Simulation summary

GGA-PBEsol run on AgCu2 in I4/mmm, #139, (110) facet, 3.8 Å film (remark: doubtful) finished: E_vac − EF = 4.68 eV
HSE run on SrTiN2, (100) film, about 10 Å thick, with Zr for the outermost Ti finished: CBM depth below vacuum = 1.21 eV
r²SCAN run on Zr2TiGa2 in C2/m, Hf substituting for Ti, 1 in 7 finished: electronic DOS in a window of about ±0.4 eV centered on the Fermi energy = 0.855 states/eV per atom
GGA-PBEsol run on Han purple (BaCuSi2O6) in I4/mmm, #139, Cu_Si^×, 40-atom cell finished: total spin magnetic moment of the cell = 1 μ_B, largest on-site spin moment = 0.439 μ_B
r2SCAN+SOC run on SrMg6Zn4 in P-6m2, Ca substituting for Mg (12-fold site), 1 in 18 finished: electronic DOS in a window of about ±0.4 eV centered on the Fermi energy = 0.377 states/eV per atom
HSE run on PdGa3Sn in P21/m, #11, (010) facet, 7.8 Å film finished: calculated bandgap = 0.00 eV
GGA-PBEsol run on CaPdBN in P4/nmm, Sr substituting for Ca, 1 in 16 finished: energy of substitution = 0.30 eV
PBEsol+DMFT run on LaRhNiSi2 in I-4m2, #119, (100) facet, 6.1 Å film finished: maximum long-time d-shell magnetic moment in the paramagnetic phase = 0.070 μ_B, max. instantaneous d moment = 1.160 μ_B, quasiparticle mass renormalization = 1.075
HSE run on MoSi2-type Au2Al, Ge_Al, 1 in 16 finished: energy of substitution = 1.59 eV
MACE-MPA-0 (machine-learned potential) run on La2AsTe in P4/mmm, #123, Te_As^×, 32-atom cell, from the pure elements finished: defect formation enthalpy ΔHf = -0.38 eV
GGA-PBEsol run on ScTlGeBr6 in P312, #149 finished: reciprocal of the direction-averaged inverse hole effective mass = 2.332 mₑ, G_Hill = 6.08 GPa, E_VRH = 16.27 GPa, elastic constant C11 = 34.14 GPa, elastic constant C12 = 20.78 GPa
HSEsol run on Nb2Au3 in I4/mmm, #139, (110) facet, 8.1 Å film finished: electronic DOS in a window of about ±0.2 eV centered on the Fermi energy = 0.671 states/eV per atom
r²SCAN run on CoPt3 in P-6m2 finished: electronic DOS in a window of about ±0.4 eV centered on the Fermi energy = 0.911 states/eV per atom, spin polarisation near the Fermi level = -39.71 %, largest on-site spin moment = 2.269 μ_B [lab value: CoPt3 (L1_2 ordered, Pm-3m): ordered moment = 1.64 μB (for Co, bulk, chemically ordered, polarized neutron scattering)]
SCAN run on tricobalt tetraselenide in C2/m, #12 finished: electronic DOS in a window of about ±0.4 eV centered on the Fermi energy = 0.500 states/eV per atom, spin polarisation near the Fermi level = 11.88 %, largest on-site spin moment = 1.353 μ_B
GGA-PBEsol run on CaLa2Ru in C2/m, (100) surface, 6.3 Å film finished: calculated bandgap = 0.00 eV
r²SCAN run on Fe2Rh6B in Fm-3m, #225 finished: total magnetic moment per atom = 1.01 μB/atom
SOGGA run on Sr2CuGe2O7 in P-421m, #113, (100) facet, 8.3 Å film finished: calculated bandgap = 0.35 eV
r²SCAN run on La5Ag4Cu in P4/mmm, #123, (110) facet, 7.8 Å film finished: average distance from each atom to its closest neighbor = 3.147 Å, slab thickness between the outermost nuclei = 5.427 Å, shortest nearest-neighbor distance = 2.926 Å
r²SCAN run on MnPd6In in P4/mmm, Tl substituting for In, 1 in 4 finished: unit-cell edge length a = 3.955 Å, unit-cell parameter c = 7.911 Å, average distance from the dopant site to its 12 nearest neighbors = 2.844 Å, volume change per atom = 0.479 %
r²SCAN run on Cu3PS4 in Pmn21, Cr substituting for Cu (site 1 of 2), 8.33% Cr finished: total spin magnetic moment of the cell = 5 μ_B, largest on-site spin moment = 3.807 μ_B
r²SCAN run on Rh2CuAl in P4/mmm, Ga substituting for Al, 1 in 8 finished: electronic DOS in a window of about ±0.4 eV centered on the Fermi energy = 0.812 states/eV per atom
mBEEF run on Co2Al3Si in Fd-3m, #227, C_i^×, 24-atom cell finished: electronic DOS in a window of about ±0.4 eV centered on the Fermi energy = 0.435 states/eV per atom
MACE-MPA-0 (machine-learned potential) run on In2Au2Sn in P-3m1 finished: elastic constant C44 = 8.11 GPa, ν (Hill average) = 0.428, polycrystalline P-wave velocity = 2.341 km s⁻¹, isotropic aggregate VS = 0.830 km s⁻¹, Debye temperature ΘD from the average sound velocity = 96.41 K
HSE run on pentatantalum trisilicide in Fmmm, #69, Pt_Si (10-fold site), 1 in 12 (remark: doubtful: it includes the strain energy of another functional's geometry) finished: energy of substitution = 0.09 eV
GGA-PBEsol run on RuPt in P4/nmm, #129, Zn_Pt, 1 in 16 finished: energy of substitution = -0.33 eV
r2SCAN+D3(BJ) run on silver metaborate in C2/c, #15 finished: cell volume per atom = 12.0 A^3/atom
EAM (force field) run on TiFe2Al5 in I4/mmm, #139 finished: G_Hill = 34.13 GPa, E_VRH = 90.27 GPa, elastic constant C11 = 130.5 GPa, elastic constant C12 = 76.15 GPa, elastic constant C13 = 68.54 GPa, elastic constant C33 = 92.51 GPa
r²SCAN run on MnGa12 in Im-3 finished: electronic DOS in a window of about ±0.4 eV centered on the Fermi energy = 0.378 states/eV per atom, spin polarisation near the Fermi level = -10.30 %, largest on-site spin moment = 3.451 μ_B
GGA-PBEsol run on BaSr2Zn in P4mm, #99, V_Zn^×, 32-atom cell, from the pure elements finished: defect formation enthalpy ΔHf = 0.59 eV
r2SCAN+rVV10 run on BaMg2Sn2 in P4/nmm, (100) surface, 7.3 Å film finished: specific surface energy = 0.86 J m-2
HSE run on Ag4SiGeSe2Te4 in Cm finished: ρ_calc = 5.719 g cm⁻³, average distance from each atom to its closest neighbor = 2.535 Å, unit-cell edge length a = 7.560 Å, unit cell dimension b = 13.26 Å, unit-cell parameter c = 6.956 Å, conventional unit cell angle β = 90.51 °
r²SCAN run on TaW3Se7Te in P3m1, Mo substituting for W (site 1 of 3), 8.33% Mo (remark: doubtful: the cells may be in different spin or electronic states, so their differences needn't come from the stated change) finished: electronic DOS in a window of about ±0.4 eV centered on the Fermi energy = 0.190 states/eV per atom